Task: estimate the HSE06 hybrid DFT result for MgZnSi$_{2}$As$_{4}$ (Pc) (remark: doubtful: it includes the strain energy of another functional's geometry).
Answer: MgSiAs$_{2}$–ZnSiAs$_{2}$ mixing energy (Pna21 endmembers as reference) 7.684 meV/atom

Q: What does PET-MAD-S 1.6 (machine-learned potential) give for Pb$_{3}$Ge$_{5}$ (R3m)?
A: The bulk modulus K is 37 GPa.

Task: estimate the HISS result for tetragonal CaWO$_{4}$ (applied [110]–[001] shear of +1.12%).
Answer: lowest zone-centre optic mode frequency (negative when imaginary) 85.73 cm⁻¹

Task: estimate the SevenNet-l3i5 (machine-learned potential) result for Ba$_{3}$InO (Pm-3m) (+1% (001) biaxial strain).
Answer: total energy per atom referenced to zero strain 0.998 meV/atom and average in-plane stress (tensile positive) 0.457 GPa

Task: estimate the HSE06 hybrid DFT result for Rh$_{5}$Zn (P4/mmm) (remark: without LO-TO splitting).
Answer: highest optical phonon frequency at Γ 237 cm⁻¹

Q: What does LDA (VWN) give for ordered Zr$_{0.25}$Ti$_{0.75}$N (Pmmm)?
A: The near-Fermi-level density of states (DOS, window half-width ≈ 0.2 eV) is 0.398 states/eV per atom.

Task: estimate the DFT-LDA result for Ba$_{2}$Y$_{2}$Zn$_{3}$Ag$_{5}$ (P1) (remark: doubtful: it includes the strain energy of another functional's geometry).
Answer: heat of formation -0.2 eV atom⁻¹

Task: estimate the SevenNet-0 (machine-learned potential) result for Y$_{6}$C$_{2}$NO$_{3}$ (C2/m).
Answer: arithmetic mean of the Voigt and Reuss shear moduli 59.93 GPa, E$_{Hill}$ 157.2 GPa, maximum zone-centre phonon frequency ω$_{max}$ of the modelled cell 475.1 cm⁻¹, Y$_{2}$NO–Y$_{2}$CO mixing energy (R-3m endmembers as reference) -33.19 meV/atom, VRH Poisson's ratio 0.312 and longitudinal wave speed c$_{L}$ in a polycrystal 6.220 km/s